Computed values

Q: What does Boltzmann equation in r2SCAN give for Ca<sub>3</sub>Se<sub>4</sub>Sn (R-3m) (temperature: 300)?
A: The mean lattice thermal conductivity at 300 K by the Boltzmann equation in r2SCAN is 1.60 W/(m K), the lattice thermal conductivity in its worst direction at 300 K by the Boltzmann equation in r2SCAN is 1.38 W/(m K), the ratio of the best direction's lattice thermal conductivity to the worst's at 300 K by the Boltzmann equation in r2SCAN is 1.24, the mean width of the phonons, as a share of their frequency, at 300 K by the Boltzmann equation in r2SCAN is 4.80 % and the share of the lattice thermal conductivity that is tunnelling between modes at 300 K by the Boltzmann equation in r2SCAN is 18.34 %.

Task: estimate the Boltzmann equation in r2SCAN result for Ag<sub>2</sub>CdS<sub>4</sub>Si (Pc) (temperature: 300).
Answer: mean lattice thermal conductivity at 300 K by the Boltzmann equation in r2SCAN 0.51 W/(m K), lattice thermal conductivity in its worst direction at 300 K by the Boltzmann equation in r2SCAN 0.48 W/(m K), ratio of the best direction's lattice thermal conductivity to the worst's at 300 K by the Boltzmann equation in r2SCAN 1.16, mean width of the phonons, as a share of their frequency, at 300 K by the Boltzmann equation in r2SCAN 5.86 % and share of the lattice thermal conductivity that is tunnelling between modes at 300 K by the Boltzmann equation in r2SCAN 28.93 %

Q: What does Boltzmann equation in r2SCAN give for BeN<sub>4</sub>Si<sub>2</sub>Zn (Pc) (temperature: 300, grain: 50)?
A: The mean lattice thermal conductivity at 300 K by the Boltzmann equation in r2SCAN is 36.76 W/(m K), the lattice thermal conductivity in its worst direction at 300 K by the Boltzmann equation in r2SCAN is 32.44 W/(m K), the ratio of the best direction's lattice thermal conductivity to the worst's at 300 K by the Boltzmann equation in r2SCAN is 1.28, the mean width of the phonons, as a share of their frequency, at 300 K by the Boltzmann equation in r2SCAN is 0.44 %, the share of the lattice thermal conductivity that is tunnelling between modes at 300 K by the Boltzmann equation in r2SCAN is 0.53 % and the mean lattice thermal conductivity in r2SCAN at 300 K in grains of 50 nm is 9.5 W/(m K).

Task: estimate the Boltzmann equation in r2SCAN+rVV10 result for Cd<sub>2</sub>S<sub>3</sub>Zn (Cmc2<sub>1</sub>) (temperature: 300).
Answer: mean lattice thermal conductivity at 300 K by the Boltzmann equation in r2SCAN 7.97 W/(m K), lattice thermal conductivity in its worst direction at 300 K by the Boltzmann equation in r2SCAN 7.50 W/(m K), ratio of the best direction's lattice thermal conductivity to the worst's at 300 K by the Boltzmann equation in r2SCAN 1.13 and mean width of the phonons, as a share of their frequency, in r2SCAN with dispersion forces at 300 K 0.9 %

Q: What does Boltzmann equation in r2SCAN give for theta-Al<sub>2</sub>O<sub>3</sub> (temperature: 300, grain: 20)?
A: The mean lattice thermal conductivity at 300 K by the Boltzmann equation in r2SCAN is 37.86 W/(m K), the lattice thermal conductivity in its worst direction at 300 K by the Boltzmann equation in r2SCAN is 28.19 W/(m K), the ratio of the best direction's lattice thermal conductivity to the worst's at 300 K by the Boltzmann equation in r2SCAN is 1.76, the mean width of the phonons, as a share of their frequency, at 300 K by the Boltzmann equation in r2SCAN is 0.71 %, the share of the lattice thermal conductivity that is tunnelling between modes at 300 K by the Boltzmann equation in r2SCAN is 1.16 % and the mean lattice thermal conductivity in r2SCAN at 300 K in grains of 20 nm is 12.91 W/(m K).
Experimentally, Al2O3 (sapphire (α), R-3c) has a thermal conductivity of 30 W/(m K) (300 K).

Q: What does Boltzmann equation in r2SCAN give for Hf3SnO8 (P1) (temperature: 300, grain: 20)?
A: The mean lattice thermal conductivity at 300 K by the Boltzmann equation in r2SCAN is 6.88 W/(m K), the lattice thermal conductivity in its worst direction at 300 K by the Boltzmann equation in r2SCAN is 5.85 W/(m K), the ratio of the best direction's lattice thermal conductivity to the worst's at 300 K by the Boltzmann equation in r2SCAN is 1.31, the mean width of the phonons, as a share of their frequency, at 300 K by the Boltzmann equation in r2SCAN is 1.72 %, the share of the lattice thermal conductivity that is tunnelling between modes at 300 K by the Boltzmann equation in r2SCAN is 4.71 % and the mean lattice thermal conductivity in r2SCAN at 300 K in grains of 20 nm is 2.92 W/(m K).

Task: estimate the Boltzmann equation in r2SCAN result for monoclinic LaO<sub>4</sub>V (temperature: 300).
Answer: mean lattice thermal conductivity at 300 K by the Boltzmann equation in r2SCAN 2.21 W/(m K), lattice thermal conductivity in its worst direction at 300 K by the Boltzmann equation in r2SCAN 1.94 W/(m K), ratio of the best direction's lattice thermal conductivity to the worst's at 300 K by the Boltzmann equation in r2SCAN 1.31, mean width of the phonons, as a share of their frequency, at 300 K by the Boltzmann equation in r2SCAN 3.06 % and share of the lattice thermal conductivity that is tunnelling between modes at 300 K by the Boltzmann equation in r2SCAN 19.41 %

Task: estimate the Boltzmann equation in r2SCAN result for AgCuSnTe<sub>4</sub>Zn (I-4) (temperature: 300).
Answer: mean lattice thermal conductivity at 300 K by the Boltzmann equation in r2SCAN 3.47 W/(m K), lattice thermal conductivity in r2SCAN at 300 K in the worst direction 3.34 W/(m K), ratio of the lattice thermal conductivity in r2SCAN at 300 K in the best direction to that in the worst 1.06, mean width of the phonons, as a share of their frequency, in r2SCAN at 300 K 2.4 % and share of the lattice thermal conductivity that is tunnelling between modes at 300 K by the Boltzmann equation in r2SCAN 2.18 %

Q: What does Boltzmann equation in r2SCAN give for stannite CdCu<sub>2</sub>SiTe<sub>4</sub> (temperature: 300)?
A: The mean lattice thermal conductivity at 300 K by the Boltzmann equation in r2SCAN is 4.90 W/(m K), the lattice thermal conductivity in its worst direction at 300 K by the Boltzmann equation in r2SCAN is 4.13 W/(m K), the ratio of the best direction's lattice thermal conductivity to the worst's at 300 K by the Boltzmann equation in r2SCAN is 1.28 and the mean width of the phonons, as a share of their frequency, at 300 K by the Boltzmann equation in r2SCAN is 1.48 %.

Task: estimate the Boltzmann equation in r2SCAN result for BeZnSi2P4 (I-42m) (temperature: 300).
Answer: mean lattice thermal conductivity at 300 K by the Boltzmann equation in r2SCAN 46.65 W/(m K), lattice thermal conductivity in its worst direction at 300 K by the Boltzmann equation in r2SCAN 41.18 W/(m K), ratio of the best direction's lattice thermal conductivity to the worst's at 300 K by the Boltzmann equation in r2SCAN 1.20, mean width of the phonons, as a share of their frequency, at 300 K by the Boltzmann equation in r2SCAN 0.37 % and share of the lattice thermal conductivity that is tunnelling between modes at 300 K by the Boltzmann equation in r2SCAN 0.27 %

Task: estimate the Boltzmann equation in r2SCAN result for InLuO<sub>3</sub> (Ibca) (temperature: 300).
Answer: mean lattice thermal conductivity at 300 K by the Boltzmann equation in r2SCAN 10.35 W/(m K), lattice thermal conductivity in r2SCAN at 300 K in the worst direction 9.69 W/(m K), ratio of the lattice thermal conductivity in r2SCAN at 300 K in the best direction to that in the worst 1.13, mean width of the phonons, as a share of their frequency, in r2SCAN at 300 K 1.7 % and share of the lattice thermal conductivity that is tunnelling between modes at 300 K by the Boltzmann equation in r2SCAN 6.26 %

Q: What does Boltzmann equation in r2SCAN give for Lu<sub>6</sub>O<sub>12</sub>W (R-3) (temperature: 300)?
A: The mean lattice thermal conductivity at 300 K by the Boltzmann equation in r2SCAN is 4.23 W/(m K), the lattice thermal conductivity in its worst direction at 300 K by the Boltzmann equation in r2SCAN is 3.92 W/(m K), the ratio of the best direction's lattice thermal conductivity to the worst's at 300 K by the Boltzmann equation in r2SCAN is 1.24, the mean width of the phonons, as a share of their frequency, at 300 K by the Boltzmann equation in r2SCAN is 2.43 % and the share of the lattice thermal conductivity that is tunnelling between modes at 300 K by the Boltzmann equation in r2SCAN is 11.05 %.